We ran GGA-PBEsol on Ag at the coincidence interface of Mo(110) with Al-terminated α-Al2O3(0001) (one solute atom per 0.77 nm², matched at 11:4 surface cells, rotated by 7.1°, Al2O3 strained by 2.4% and -3.9%) (remark: not checked against measurements; an idealized interface, with no sites tried inside the Al2O3; the cell's two interfaces act on each other across the thin layer) and found that its E_seg at the most favorable segregation site, relative to a substitutional site in bulk Mo (negative if bound) is -1.24 eV.
We ran ωB97M-V//ωB97X-D3(BJ) on the breakup of the free negative ion RhCl₂⁻ into RhCl⁻ and Cl fragments (remark: not checked against measurements; spin-contaminated) and found that its D(0 K) is 4.93 eV.
We ran rev-vdW-DF2//r2SCAN+rVV10 on the reaction H2S(g) → S(surface) + H2(g) on Al(110) surface carrying 8.9 adsorbed sulfur atoms per nm², with no termination before adsorption (0.90 nm² cell) (remark: r2SCAN+rVV10 missed its lab check; a rebuilt layer, which a real surface needn't reach) and found that its mean ΔE_rxn from zero up to this coverage is -1.82 eV.
We ran LAK on r2SCAN geometries on an O atom (bonded to 3 In at 2.05 to 2.15 Å) in amorphous In-Ga-O with In:Ga = 2:1 (defect-free, quenched sample 2) (remark: such values missed their lab check; a learned potential made the glass) and found that its ¹⁷O C_Q is 4.23 MHz.
When the gas-phase EI fragmentation CHClBr + e⁻ → [CHCl]⁺ + Br + 2e⁻ is calculated with B2GP-PLYP-D3(BJ)//ωB97X-D3(BJ) (remark: not checked against measurements), the thermochemical onset at 0 K is 12.01 eV.
We ran TASK on r2SCAN geometries on Ge-doped GaN (P63mc, 6.25% of Ga sites substituted, 2.7×10²¹ cm⁻³) (periodic array of neutral dopants, at the undoped r2SCAN lattice, no spin-orbit coupling) (remark: not checked against measurements) and found that its number of conduction electrons per impurity atom is 1.
We ran rev-vdW-DF2 on the step in which adsorbed AlH₃ and adsorbed CuI react to give adsorbed AlH₃I and adsorbed Cu on Al-terminated θ-CuAl₂(001) (remark: this method missed its lab check) and found that its activation energy Ea (reference: reactants adsorbed separately) is 0.59 eV.
When a free-standing (111) nanofilm (thickness 4.95 nm) of Al₃Sc (space group Pm-3m) (21 atomic layers, 300 K, current along [1-21]) is calculated with r²SCAN (remark: not checked against measurements), the Sharvin conductance per unit width is 25.5 G₀/nm, the ballistic conductance per unit cross-sectional area is 0.399 ×10¹⁵ S/m², the ballistic conductance per unit area relative to bulk is 0.709 and the σ/σ_bulk in the constant relaxation time approximation with τ = τ_bulk is 0.521.